DFT results

According to HSE06@PBE, neutral Se on the Te site (SeTe) (6-fold site) in ordered Sb2Se1.5Te1.5 in P-1 (30-atom cell) (remark: doubtful: the step to a band edge, which was taken from another method's bands, may not hold here) has a theoretical energy of the lowest unoccupied state relative to the highest occupied state of 0.000 eV.
According to r²SCAN, AsB2In2P3 in Pm has a theoretical energy of the lowest unoccupied state relative to the highest occupied state of 0.052 eV.
At the GGA-PBEsol level, Br substituting for Te (site 4 of 5) in Cd5ZnSeTe5 in P3m1 (1 in 15) shows a theoretical energy of the lowest unoccupied state relative to the highest occupied state of 0.000 eV.
According to HSE06, Bi incorporated on the Mo sublattice (BiMo) in ordered W0.5Mo0.5S2 in P-3m1 (1 in 8) (remark: doubtful: the step to a band edge, which was taken from another method's bands, may not hold here) has a theoretical energy of the lowest unoccupied state relative to the highest occupied state of 0.000 eV.
According to r2SCAN+rVV10, Cl incorporated on the Se sublattice (ClSe) (next to 3 Sc) in Ge2SbScSe5 in P3m1 (20% Cl) has a theoretical energy of the lowest unoccupied state relative to the highest occupied state of 0.000 eV.
At the PBE0 level, a neutral Li interstitial in NaFeO2 in P41212 (32-atom cell) shows a theoretical energy of the lowest unoccupied state relative to the highest occupied state of 1.839 eV, a total spin moment ms of the cell of 1 Bohr magnetons and a largest local spin magnetic moment μ_spin of 4.006 Bohr magnetons.
At the HSE06 level, Bi substituting for Pt (next to 6 Se) in PtSSe in P3m1 (1 in 8) (remark: doubtful: the step to a band edge, which was taken from another method's bands, may not hold here) shows a theoretical energy of the lowest unoccupied state relative to the highest occupied state of 0.000 eV.
According to GGA-PBE, Zn incorporated on the Sc sublattice (ZnSc) (site 2 of 2) in GeSc2Te4 in I-4m2 (1 in 10) has a theoretical energy of the lowest unoccupied state relative to the highest occupied state of 0.000 eV.
According to PBE+D3(BJ), stannite Cu2HgSiTe4 has a theoretical energy of the lowest unoccupied state relative to the highest occupied state of 0.000 eV.
At the r²SCAN level, Cd incorporated on the In sublattice (CdIn) in ordered InSb0.25As0.75 in P-43m (25% Cd) shows a theoretical energy of the lowest unoccupied state relative to the highest occupied state of 0.000 eV.
At the GGA-PBE level, Zr substituting for Y in Y2Sc3N5 in C2/m (16.7% Zr) shows a theoretical energy of the lowest unoccupied state relative to the highest occupied state of 0.000 eV.
At the r2SCAN0 level, a neutral Ge vacancy (VGe) (site 1 of 4) in ordered Ge0.8Si0.2 in C2/m (30-atom cell) (remark: doubtful: the step to a band edge, which was taken from another method's bands, may not hold here) shows a theoretical energy of the lowest unoccupied state relative to the highest occupied state of 0.000 eV.
According to GGA-PBE, In incorporated on the Si sublattice (InSi) (site 2 of 8) in Ge3Si8Sn in P1 (1 in 16) has a theoretical energy of the lowest unoccupied state relative to the highest occupied state of 0.000 eV.
At the PBE0 level, Mg incorporated on the In sublattice (MgIn) (next to 1 In and 3 S) in ordered In0.5Ga0.5S0.25Te0.75 in P3m1 (12.5% Mg) shows a theoretical energy of the lowest unoccupied state relative to the highest occupied state of 0.000 eV.
According to r²SCAN, Cl incorporated on the S sublattice (ClS) (site 2 of 4) in GeS4Sb2 in R3m (25% Cl) has a theoretical energy of the lowest unoccupied state relative to the highest occupied state of 0.000 eV.
According to r²SCAN, In incorporated on the Sn sublattice (InSn) in NaCl-type tin selenide (1 in 16) has a theoretical energy of the lowest unoccupied state relative to the highest occupied state of 0.000 eV.